Computed values

compound; symmetry; theory; theoretical minimum direct band gap [eV]
GaAlSb2; Pmm2; r2SCAN+D3(BJ)-ATM; 1.111